First-principles data

## ZnSn2O5 (space group Cmcm)
a photodiode's simulation (drift-diffusion, with HSE06's gap and AMSET on r2SCAN's bands) results
photodiode bandwidth: 0.89 GHz
bandwidth-efficiency product: 0.39 GHz
saturation current density: 237.1 A/cm²
quantum efficiency at 355 nm: 44 %

## IrBeSbTe2 (space group Pca21), wavelength: 430, thickness: 500, diameter: 20, bias: 1.2, gap: HSE06, bands: semilocal
a photodiode's simulation (drift-diffusion, with HSE06's gap and AMSET on r2SCAN's bands) results
photodiode bandwidth: 16.58 GHz
quantum efficiency at 430 nm: 100 %
bandwidth-efficiency product: 16.58 GHz
saturation current density: 2518.5 A/cm²

## orthorhombic perovskite lanthanum gallate, wavelength: 193, thickness: 2000, diameter: 50, bias: 3, gap: HSE06, bands: hse06
a photodiode's simulation (drift-diffusion, with HSE06's gap and carriers and r2SCAN's spectrum) results
photodiode bandwidth: 5.35 GHz
quantum efficiency at 193 nm: 100 %
bandwidth-efficiency product: 5.35 GHz
saturation current density: 986.9 A/cm²

## Al2CTe (space group Pna21), wavelength: 405, thickness: 400, diameter: 20, bias: 0.8, gap: HSE06, bands: semilocal
a photodiode's simulation (drift-diffusion, with HSE06's gap and AMSET on r2SCAN's bands) results
photodiode bandwidth: 22.71 GHz
quantum efficiency at 405 nm: 23 %
bandwidth-efficiency product: 5.12 GHz
saturation current density: 5974.1 A/cm²

## CaP2N4 (space group P21), wavelength: 193, thickness: 2000, diameter: 80, bias: 5, gap: HSE06, bands: semilocal
a photodiode's simulation (drift-diffusion, with HSE06's gap and AMSET on r2SCAN's bands) results
photodiode bandwidth: 0.98 GHz
quantum efficiency at 193 nm: 100 %
bandwidth-efficiency product: 0.98 GHz
saturation current density: 103.0 A/cm²

## zinc blende gallium arsenide, wavelength: 850, thickness: 600, diameter: 5, bias: 1.2, gap: HSE06, bands: hse06
a photodiode's simulation (drift-diffusion, with HSE06's gap and carriers and r2SCAN's spectrum) results
photodiode bandwidth: 87.74 GHz
quantum efficiency at 850 nm: 68 %
bandwidth-efficiency product: 59.34 GHz
saturation current density: 33660.0 A/cm²

## Al2GaN3 (space group Pnnm), wavelength: 193, thickness: 2000, diameter: 80, bias: 5, gap: HSE06, bands: semilocal
a photodiode's simulation (drift-diffusion, with HSE06's gap and AMSET on r2SCAN's bands) results
photodiode bandwidth: 14.40 GHz
quantum efficiency at 193 nm: 100 %
bandwidth-efficiency product: 14.40 GHz
saturation current density: 1583.9 A/cm²

## GaCdAsS (space group Pmn21), wavelength: 530, thickness: 600, diameter: 10, bias: 0.5, gap: HSE06, bands: semilocal
a photodiode's simulation (drift-diffusion, with HSE06's gap and AMSET on r2SCAN's bands) results
photodiode bandwidth: 74.39 GHz
quantum efficiency at 530 nm: 94 %
bandwidth-efficiency product: 69.98 GHz
saturation current density: 11462.7 A/cm²